Computed values

| crystal | system | functional | remark | Δ_rE for separately adsorbed species [eV] |
|---|---|---|---|---|
| elementary step Al(CH₃CH(CH₂)CH₃)3Cl* + TiCl₃* → Al(CH₃CH(CH₂)CH₃)2Cl* + Ti(CH₃CH(CH₂)CH₃)Cl₃* on the Al termination of Al₃Ti(110) | - | optB88-vdW//rev-vdW-DF2 | this method puts whole depositions too far uphill | -0.47 |
| the reaction Ni(iPr-amd)2* + H* → Ni(iPr-amd)* + HiPr-amd* on Al/Ni-terminated NiAl(110) | HiPr-amd: N,N'-diisopropylacetamidine, iPr-amd: N,N'-diisopropylacetamidinate | RPBE//rev-vdW-DF2 | this method puts whole depositions too far uphill | -2.15 |